{"compound": "In4Al2N3As3", "space_group": "P3m1", "method": "SevenNet-l3i5 (machine-learned potential)", "lowest optical phonon frequency at Γ (imaginary shown as negative) [1/cm]": 28.75}
{"compound": "antiperovskite Sc3InN", "space_group": "Pm-3m", "system": "-4.5% biaxial strain in the (001) plane", "method": "DFT (PBE)", "lowest optical phonon frequency at Γ (imaginary shown as negative) [1/cm]": 154.2}
{"compound": "α-GeTe", "space_group": "R3m", "system": "-1.6% biaxial strain in the (10-10) plane", "method": "DFT (PBEsol)", "lowest optical phonon frequency at Γ (imaginary shown as negative) [1/cm]": 67.14}
{"compound": "GaAl2Sb2As", "space_group": "P3m1", "method": "PET-OMat-S (machine-learned potential)", "lowest optical phonon frequency at Γ (imaginary shown as negative) [1/cm]": 44.52}
{"compound": "Sn3S2Se", "space_group": "P-3m1", "method": "DFT (PBE)", "lowest optical phonon frequency at Γ (imaginary shown as negative) [1/cm]": -43.63}
{"compound": "Cd3In", "space_group": "Pm-3m", "method": "MACE-MPA-0 (machine-learned potential)", "lowest optical phonon frequency at Γ (imaginary shown as negative) [1/cm]": 56.76}
{"compound": "ε-InSe", "space_group": "P-6m2", "system": "-2.4% biaxial strain in the (0001) plane", "method": "DFT-LDA", "lowest optical phonon frequency at Γ (imaginary shown as negative) [1/cm]": 16.55}
{"compound": "InCu7O4", "space_group": "C2/m", "system": "ε_biax = -1% in the (001) plane", "method": "DFT (r2SCAN)", "lowest optical phonon frequency at Γ (imaginary shown as negative) [1/cm]": 33.21}